Crystal  Space group  System  Theory  Result
alpha-Al2O3  R-3c  Hf on Al's site next to Hf on Al's site, charge -1, spin 1/2, about Ci symmetry, nucleus: Al with 6 O at 1.85 to 1.99 Å, 3.57 Å from the atom with the most spin, mean of 2 alike  HSE  aluminum-27 nuclear quadrupole coupling eQV_zz/h -4.13 MHz; nuclear quadrupole coupling asymmetry η 0.49; N↑ − N↓ in the atom's Voronoi cell 0.002 electrons; site-projected net spin of s character (PAW sphere) 0.001 electrons; integrated p spin density inside the atomic PAW sphere 0.001 electrons
AlN (aluminum nitride)  -  zirconium on the aluminum site paired with an aluminum vacancy defect, charge 0, spin 1, about Cs symmetry, nucleus: Al with 4 N at 1.87 to 1.89 Å, 1.89 Å from the atom with the most spin, mean of 2 alike  DD-PBE0 on HSE06 geometries  aluminum-27 nuclear quadrupole coupling eQV_zz/h 4.09 MHz; N↑ − N↓ in the atom's Voronoi cell 0.003 electrons